| crystal | space group | case | method | remark | result |
|---|---|---|---|---|---|
| hcp Fe | P63/mmc | - | DFT (PBEsol) | doubtful | near-Fermi-level density of states (DOS, window half-width ≈ 0.2 eV) 1.246 states/eV per atom; average electron speed at the Fermi level 3.631 10⁵ m/s |
| Li4In2PbSn | R-3m | on the lattice of Li4Cd2PbSn | DFT (PBE) | - | near-Fermi-level density of states (DOS, window half-width ≈ 0.2 eV) 0.313 states/eV per atom |
| CrNiCl3Br3 | R3, no. 146 | - | rev-vdW-DF2 | - | near-Fermi-level density of states (DOS, window half-width ≈ 0.2 eV) 0.778 states/eV per atom; spin polarisation in the vicinity of the Fermi level -61.43 %; maximum local spin moment 2.753 μ_B |
| cobalt monogermanide | Pnma, no. 62 | - | TPSS | - | near-Fermi-level density of states (DOS, window half-width ≈ 0.2 eV) 0.715 states/eV per atom |
| ZrWGe | Ima2, no. 46 | on the lattice of ZrWSi | MS2 | - | near-Fermi-level density of states (DOS, window half-width ≈ 0.2 eV) 0.513 states/eV per atom |
| osmium | P63/mmc, no. 194 | - | DFT (LDA) | - | near-Fermi-level density of states (DOS, window half-width ≈ 0.2 eV) 0.560 states/eV per atom; average electron speed at the Fermi level 8.189 10⁵ m/s |
| NiAl2 | P-3m1, no. 164 | -0.8% uniaxial strain along [0001] | optB88-vdW | - | near-Fermi-level density of states (DOS, window half-width ≈ 0.2 eV) 0.407 states/eV per atom |
| Cu2In3 | C2/m, no. 12 | at 5 GPa | DFT (PBEsol) | - | near-Fermi-level density of states (DOS, window half-width ≈ 0.2 eV) 0.333 states/eV per atom |
| Fe2MnAlO6 | P4/mmm, no. 123 | at 8 GPa | DFT (PBE) | - | near-Fermi-level density of states (DOS, window half-width ≈ 0.2 eV) 0.726 states/eV per atom; spin polarisation in the vicinity of the Fermi level -42.00 % |
| PtPdSi2 | Pmn21, no. 31 | -1.5% uniaxial strain along [010] | DFT (PBEsol) | - | near-Fermi-level density of states (DOS, window half-width ≈ 0.2 eV) 0.228 states/eV per atom; E(ε) − E(0) 2.232 meV/atom; σ_uniaxial (tensile > 0) -3.156 GPa |
| WNbCSi | R3m, no. 160 | - | DFT (PBEsol) | - | near-Fermi-level density of states (DOS, window half-width ≈ 0.2 eV) 0.766 states/eV per atom; average electron speed at the Fermi level 4.072 10⁵ m/s |
| CuAl2 | Fm-3m | on the lattice of PtAl2 | DFT (PBEsol) | - | near-Fermi-level density of states (DOS, window half-width ≈ 0.2 eV) 0.298 states/eV per atom; average electron speed at the Fermi level 11.14 10⁵ m/s |
| CoAuAs4 | C2/m, no. 12 | - | WC | - | near-Fermi-level density of states (DOS, window half-width ≈ 0.2 eV) 0.538 states/eV per atom |
| MoVS4 | - | sheet, on the lattice of HfVS4 | DFT (PBEsol) | - | near-Fermi-level density of states (DOS, window half-width ≈ 0.2 eV) 0.689 states/eV per atom; spin polarisation in the vicinity of the Fermi level -8.55 %; maximum local spin moment 0.585 μ_B |
| Sr2TiRuO6 | I4/m, no. 87 | +1.2% biaxial strain in the (001) plane | rev-vdW-DF2 | - | near-Fermi-level density of states (DOS, window half-width ≈ 0.2 eV) 0.280 states/eV per atom; spin polarisation in the vicinity of the Fermi level -64.36 %; maximum local spin moment 1.372 μ_B |
| PdNiGeSi | Pmc21 | -1% biaxial strain in the (001) plane | DFT (LDA) | - | near-Fermi-level density of states (DOS, window half-width ≈ 0.2 eV) 0.288 states/eV per atom |
| AgInCuSn | Pm, no. 6 | at 6 GPa | WC | - | near-Fermi-level density of states (DOS, window half-width ≈ 0.2 eV) 0.329 states/eV per atom |
| CoNi2Si6 | Immm | +2% uniaxial strain along [010], other dimensions held | DFT (PBEsol) | - | near-Fermi-level density of states (DOS, window half-width ≈ 0.2 eV) 0.158 states/eV per atom; E(ε) − E(0) 3.441 meV/atom; σ_uniaxial (tensile > 0) 4.316 GPa |
| Ta2W2CN3 | P4/mmm, no. 123 | at 8 GPa | DFT (r2SCAN) | - | near-Fermi-level density of states (DOS, window half-width ≈ 0.2 eV) 0.499 states/eV per atom |
| Ti2Ru4PtAl3 | R3m, no. 160 | -3% uniaxial strain along [0001] | r²SCAN+rVV10 | - | near-Fermi-level density of states (DOS, window half-width ≈ 0.2 eV) 0.311 states/eV per atom; E(ε) − E(0) 12.86 meV/atom; σ_uniaxial (tensile > 0) -10.20 GPa |
| AuAg3In2 | P-6m2, no. 187 | - | r²SCAN+D3(BJ) | - | near-Fermi-level density of states (DOS, window half-width ≈ 0.2 eV) 0.217 states/eV per atom |
| niobium disulfide | - | free-standing 2D crystal | DFT (PBEsol) | - | near-Fermi-level density of states (DOS, window half-width ≈ 0.2 eV) 0.838 states/eV per atom |
| Ti2Mo2CN | Cmmm, no. 65 | - | PW91 | - | near-Fermi-level density of states (DOS, window half-width ≈ 0.2 eV) 0.717 states/eV per atom |
| Mg2SbTe2 | P63/mmc, no. 194 | - | PBE+D3(BJ) | doubtful | near-Fermi-level density of states (DOS, window half-width ≈ 0.2 eV) 0.825 states/eV per atom |
| In3NPAs | P3m1, no. 156 | -1.5% uniaxial strain along [0001] | PBE+D3(BJ) | - | near-Fermi-level density of states (DOS, window half-width ≈ 0.2 eV) 0.115 states/eV per atom; E(ε) − E(0) 1.758 meV/atom; σ_uniaxial (tensile > 0) -1.639 GPa |
| rock-salt TiC | Fm-3m | at 5 GPa | AM05 | - | near-Fermi-level density of states (DOS, window half-width ≈ 0.2 eV) 0.149 states/eV per atom; intraband plasma frequency ωp (isotropic average) 3.590 eV; direction-averaged ρλ 23.75 10⁻¹⁶ Ω m² |
| HfV3N4 | P4/mmm, no. 123 | on the lattice of HfTi3N4 | rSCAN | doubtful | near-Fermi-level density of states (DOS, window half-width ≈ 0.2 eV) 0.647 states/eV per atom; spin polarisation in the vicinity of the Fermi level 38.61 %; maximum local spin moment 1.538 μ_B |
| RhPt2Pd2Au3 | P2/m, no. 10 | - | DFT (PBE) | - | near-Fermi-level density of states (DOS, window half-width ≈ 0.2 eV) 1.244 states/eV per atom |
| Ti3Zn | Pmm2, no. 25 | +0.75% biaxial strain in the (001) plane | WC | - | near-Fermi-level density of states (DOS, window half-width ≈ 0.2 eV) 1.033 states/eV per atom; average electron speed at the Fermi level 1.486 10⁵ m/s; E(ε) − E(0) 1.045 meV/atom; average in-plane stress (σxx + σyy)/2 (tensile > 0) 1.479 GPa |
| SbNbS4 | P-6m2, no. 187 | - | DFT (LDA) | - | near-Fermi-level density of states (DOS, window half-width ≈ 0.2 eV) 0.721 states/eV per atom; Hill shear modulus 16.56 GPa; VRH Young's modulus 45.57 GPa; single-crystal elastic constant C11 154.9 GPa; single-crystal elastic constant C12 51.48 GPa; single-crystal elastic constant C13 29.14 GPa |
| WMo2 | P-3m1, no. 164 | +3% uniaxial strain along [0001] | LDA (VWN) | - | near-Fermi-level density of states (DOS, window half-width ≈ 0.2 eV) 0.577 states/eV per atom; average electron speed at the Fermi level 7.429 10⁵ m/s |
| ordered Ta0.5Nb0.5P | Pmc21, no. 26 | - | DFT (PBE) | - | near-Fermi-level density of states (DOS, window half-width ≈ 0.2 eV) 0.427 states/eV per atom |